DFT results

We ran HISS on P incorporated on the Al sublattice in alpha-aluminum(III) oxide (net spin 1 μB at charge -3 and 0 μB at charge -4) (remark: one charge is never the lowest (negative U); an unsure charge correction; such values missed their lab check) and found that its E_opt (vertical), electron photoionization to the conduction band from charge -4 is 3.58 eV and its vertical optical emission energy, defect to valence band, charge -4 before capture is 5.87 eV. When Ca incorporated on the Hf sublattice in monoclinic hafnium(IV) oxide (net spin 0 μB at charge 0 and 1 μB at charge -1, in a metastable form at charge -1) is calculated with DD-r²SCAN (remark: one charge is never the lowest (negative U); the host also self-traps holes; such values missed their lab check), the optical ionization energy (vertical) for hole detrapping from charge 0 is 6.24 eV.